DFT results

| Crystal | Space group | System | Functional | Remark | Energy of formation [eV] |
|---|---|---|---|---|---|
| In5AlP6 | C2 | neutral In vacancy (site 2 of 3), 36-atom cell, from the pure elements | HSE06 | doubtful: it includes the strain energy of another functional's geometry | 5.62 |